Calculated properties

compound	symmetry	system	theory	remark	surface energy [J/m2]
Al4SiC4	Pnma	(100) surface	r²SCAN	may be polar	2.06
Hf5Ge3	P6_3/mcm	(10-10) slab	r²SCAN	-	1.90
MgSn2Bi2	Cmc2_1	(041) slab	r²SCAN	-	0.28
gadolinium vanadate	I4_1/a	(112) slab	r²SCAN	-	1.00
Sc7Ge2Te2	Imm2	(010) surface	r²SCAN	-	0.79
VPd6Al	Fm-3m	(111) surface	r²SCAN	-	1.59
Ti4Cd3	I4/mmm	(110) slab	PBEsol	-	1.65
Hg2ZnS3	Imm2	(132) slab	r2SCAN+rVV10	-	0.46
Ba3ZnIn	Pmc2_1	(010) slab	r²SCAN	-	0.36
Sr2Au5Zn5	Pmmm	(010) slab	r²SCAN	-	0.90
YPtGa5	P4/mmm	(102) slab	r²SCAN	-	0.93
NbIBr2Cl	Immm	(010) slab	r2SCAN+rVV10	-	0.14
cadmium pyrotantalate	Fd-3m	(111) slab	r²SCAN	may be polar	2.01
Fe5B3	I4/mcm	(114) slab	r²SCAN	-	2.72
ordered Mg0.5Hg0.5GeP2	I-4	(102) slab	r²SCAN	-	0.76
CsCuCdS2	Cmme	(010) surface	r²SCAN	may be polar	0.83
γ-zirconium monohydride	-	(100) slab	r²SCAN	-	1.88
Ca4Bi2O9	P-3c1	(10-12) slab	r²SCAN	-	1.04
HgBeS2	I-42d	(102) slab	r2SCAN+rVV10	-	0.56
Li2Mn2Si2O7	Ama2	(100) surface	r2SCAN+U+rVV10	-	1.03
ordered Ta0.5Nb0.5ON	C2/m	(100) slab	r²SCAN	-	0.99
Sr2Ti2As2OF2	I4/mmm	(103) slab	r²SCAN	-	0.89
Sr2GdBiO6	P2_1/c	(11-1) slab	r²SCAN	-	1.11
BaMg10Ag2	Fmmm	(011) slab	r²SCAN	-	0.75
RbAu3Cd5	Cmcm	(111) slab	r²SCAN	perhaps lowered by a distortion	0.54
CaCdZn2O4	I-42m	(114) surface	r²SCAN	-	1.09
SrCa2P2	P-3m1	(10-12) surface	r²SCAN	-	0.69
calcium bismuthide	P-3m1	(01-11) slab	r2SCAN+rVV10	-	0.54
Hf2TiC3	P-3m1	(10-12) slab	r²SCAN	-	1.80
HfW7	P4/mmm	(201) slab	r²SCAN	-	3.57
Ca2Al2O5	Ima2	(010) surface	r2SCAN+rVV10	-	1.81
V3Mo3Si2	R32	(01-12) surface	r²SCAN	-	2.93